alpha-quartz silica, bismuth substitutional on silicon (BiSi), 1 of 9 replaced | revTPSS (remark: doubtful: it includes the strain energy of another functional's geometry) | energy of substitution: 7.2 eV
MnCo3Ni4Al8 (space group I4/mmm) | MACE-MPA-0 (machine-learned potential) | average volume per atom: 12 Å3/atom
YLuO3 (space group R-3), titanium substitutional on yttrium (TiY), 1 of 6 replaced | DD-r²SCANH (remark: doubtful) | calculated largest eigenvalue gap in the neighborhood of the Fermi level: 4.081 eV
Ag4Sn (space group I4/m), (101)-oriented surface, t_film = 7.1 Å | LDA | calculated band gap: 0.0 eV
HfTa2Cr8Al (space group P3m1), niobium substitutional on tantalum (NbTa) (next to 12 Cr, 3 Hf and 1 Ta), 1 of 6 replaced | optPBE-vdW (remark: doubtful: it includes the strain energy of another functional's geometry) | energy of substitution: 0.2 eV
orthorhombic palladium monosilicide, titanium substitutional on palladium (TiPd), 1 of 16 replaced | r2SCAN | mean density of states in a window of roughly ±0.4 eV centred on EF: 0.320 states/eV per atom
KBiSTe (space group R3m), (11-20)-oriented surface, t_film = 6.4 Å | HSE12 | ionisation energy: 4.9 eV
BaSr2RhO5 (space group Immm), (010)-oriented surface, t_film = 8.9 Å | HSE06 | net magnetization: 0.1 μB per atom